Simulation summary

According to HSEsol, a slab cut parallel to the (110) plane of CaLaS2 (about 12 Å thick ({100} on the underlying cubic axes), with Pb for the outermost Ca) has a work function of 1.99 eV. According to r2SCAN+rVV10, the (0001) surface of V3Ru2Fe2 (R-3m) (5.9 Å film) (remark: doubtful) has a work function of 4.08 eV. At the LDA level, the (110) surface of Ba5Ga (P4/mmm) (11.7 Å film) shows a work function of 1.12 eV. According to rMS-RPBEl, the (001) surface of palladium phosphide sulfide (P213) (5.8 Å film) has a work function of 4.98 eV. At the HLE17 level, the (10-11) surface of Mn2Te3 (P63/mcm) (8.1 Å film) shows a work function of 5.65 eV. According to GGA-PBEsol, the (110) surface of Y3Ru2Zn (P4/mmm) (4.8 Å film) has a work function of 3.30 eV. At the HSE level, the (100) surface of BaGa2Si2 (Cmcm) (6.4 Å film) shows a work function of 3.68 eV. According to r²SCAN, the (10-11) surface of Ba3Sr2In4 (P-3m1) (18.4 Å film) has a work function of 2.27 eV. At the r²SCAN level, the (001) surface of TaSn (P213) (8.1 Å film) shows a work function of 4.21 eV. According to HSE, the (110) surface of Sc8RuCu2 (C2/m) (4.5 Å film) has a work function of 2.96 eV. According to LDA, the neutral silver vacancy (V_Ag) in a sheet of AgBrCl (36-atom cell) has a work function of 6.64 eV. At the r²SCAN level, the (100) surface of Cu8Ge (I4/mmm) (11.4 Å film) shows a work function of 4.38 eV. According to r2SCAN+SOC, the (10-10) surface of Ta2AgAl3 (P63/mmc) (13.4 Å film) has a work function of 4.27 eV. At the SOGGA level, the (100) surface of Sc5Sb4Se (Immm) (8.1 Å film) shows a work function of 3.91 eV. At the GGA-PBEsol level, a slab cut parallel to the (10-10) plane of Ti3Nb3GeSi2 (about 12 Å thick (on the ordered crystal's own axes), with Pb for the outermost Si) shows a work function of 4.26 eV. According to HSE, the (110) surface of Nb3Rh (Fm-3m) (9.0 Å film) has a work function of 4.53 eV.